First-principles data

the reaction HI* + O* → OH* + I* on Si-terminated TaSi2(10-12); optB88-vdW//rev-vdW-DF2 (remark: not checked against measurements; the surface itself rearranges); reaction energy at infinite separation of the adsorbed species -0.80 eV
W (110), bare, reaction Mo(NMe2)4 → Mo(NMe2)3* + NMe2* (Mo(NMe2)4 = tetrakis(dimethylamido)molybdenum) at a full inhibitor layer of butanethiol (bound by BuSH → C4H9* + S* + ½ H2; 2.7 per nm²), less one molecule per cell,, 1.48 nm² surface unit cell; r²SCAN+rVV10 (remark: not checked against measurements; the inhibitors move aside, over an unknown barrier); ΔE$_{rxn}$ (separated reactants → adsorbed products) -2.18 eV
CH$_2$CH(CH$_2$)O* → CH$_2$CH(CH)O* + H* on Mo(111); rev-vdW-DF2 (remark: not checked against measurements); reaction energy at infinite separation of the adsorbed species -0.18 eV
amorphous SiO$_2$ with 4.1×10¹⁴ OH/cm², reaction O-H* + Hf(NO3)4 → O-Hf(NO3)3* + HNO3 at a full inhibitor layer of bis(dimethylamino)dimethylsilane (bound by SiMe2(NMe2)2 + H* → SiC4H12N* + C2H7N; 2.1 per nm²), 1.45 nm² surface unit cell; optB88-vdW//r²SCAN+rVV10 (remark: not checked against measurements; one patch of a glass that a learned potential made; the slab has a lower form); E(separated products) − E(separated reactants) 0.52 eV
surface reaction IrHF$_5$(ads) + H(ads) → IrF$_5$(ads) + H$_2$(ads) on Ir(111); optB88-vdW//rev-vdW-DF2 (remark: this method puts whole depositions too far uphill); reaction energy at infinite separation of the adsorbed species 0.29 eV
AlN(10$\bar{1}$0) with full NH$_2$ coverage of the surface Al sites and full H coverage of the surface N sites (one per site), reaction N-H* + SiH(NMe2)3 → N-SiH(NMe2)2* + HNMe2 (first ligand exchange), surface cell area 0.93 nm²; HSE06-D3(BJ)//r²SCAN+rVV10 (remark: not checked against measurements; other bonds change too); E(separated products) − E(separated reactants) -0.47 eV; E(adsorbed products) − E(separated reactants), before desorption -0.89 eV; desorption energy of the volatile product 0.42 eV
amorphous Al2O3 with 7.2 OH per nm², reaction aniline → NHPh* + H* (by N-H scission), 1.11 nm² cell; rev-vdW-DF2//r²SCAN+rVV10 (remark: not checked against measurements; one patch of a glass that a learned potential made; other bonds change too; the slab has a lower form); ΔE$_{rxn}$ (separated reactants → adsorbed products) -0.62 eV
surface reaction SiCl$_3$CH$_2$CHCH$_2$_ads → CH$_2$CHCH$_2$_ads + SiCl$_3$_ads at the Ni/Si-terminated (111) surface of NiSi; optB88-vdW//rev-vdW-DF2 (remark: not checked against measurements); reaction energy at infinite separation of the adsorbed species -0.96 eV
the reaction Ta(CH3O)3N* → Ta(CH3O)2N* + CH3O* on N-terminated ε-TaN(10-11); rev-vdW-DF2 (remark: this method puts whole depositions too far uphill); reaction energy at infinite separation of the adsorbed species -0.74 eV
the reaction CH2C(N)CH2O* → CH2C(N)CHO* + H* on Cu(111); optB88-vdW//rev-vdW-DF2 (remark: not checked against measurements); reaction energy at infinite separation of the adsorbed species 0.01 eV
Ru (0001), bare, reaction Hf(OtBu)4 → C16H35HfO4* + H* (by C-H scission; Hf(OtBu)4 = tetrakis(tert-butoxo)hafnium) at a full inhibitor layer of (dimethylamino)trimethylsilane (bound by SiMe3(NMe2) → SiC5H14N* + ½ H2; 1.9 per nm²), less one molecule per cell,, 1.57 nm² surface unit cell; r²SCAN+rVV10 (remark: not checked against measurements; the inhibitors move aside, over an unknown barrier); ΔE$_{rxn}$ (separated reactants → adsorbed products) -1.45 eV
native copper oxide modeled as Cu$_2$O(100) with 5.6 bridging OH nm⁻², reaction C6H6N* + H2 → aniline + H* at a full inhibitor layer of aniline (bound by aniline + OH* → C6H6N* + H2O; 4.2 per nm²), 1.43 nm² surface unit cell; optB88-vdW//r²SCAN+rVV10 (remark: r2SCAN+rVV10 missed its lab check on layers' densities and losses); ΔE$_{rxn}$ (separated reactants → adsorbed products) 0.47 eV; E(separated products) − E(separated reactants) 0.80 eV; ΔE$_{des}$ (gaseous product) 0.34 eV
otherwise H-covered Si(001)-2×1, reaction Cl* + H* → HCl(g) (recombinative desorption) at neighbouring atoms of two dimers in one row (Si-Cl and Si-H), 2.36 nm² cell; rev-vdW-DF2//r²SCAN+rVV10 (remark: not checked against measurements); reaction energy with products at infinite separation 3.10 eV
HCl* dissociation to Cl* and H* on the Si-terminated (112) surface of tetragonal MoSi$_2$; rev-vdW-DF2 (remark: not checked against measurements); reaction energy at infinite separation of the adsorbed species -1.75 eV
ZrSiO$_4$ in the amorphous state, reaction Si-O + H2O → Si-OH + H-O of one molecule with one Si-O bond, one representative 1.58 Å Si–O bond in a 140° Si–O–Zr linkage, with 4 O ligands on the attacked Si and 1 Si and 1 Zr on the leaving O; r²SCAN on r²SCAN+rVV10 geometries (remark: the same calculation in r2SCAN+rVV10 missed its lab check on reaction energies; a learned potential made the glass; other bonds change too; the search is unsure in glasses with a metal; the attacked bond doesn't fully break); ΔE$_{rxn}$ (vs. free molecule + empty glass, negative = favourable) 0.59 eV
AlBrI(a) → AlI(a) + Br(a) on the Al-terminated (110) face of Al$_3$Ti; RPBE//rev-vdW-DF2 (remark: this method puts whole depositions too far uphill); reaction energy at infinite separation of the adsorbed species 0.25 eV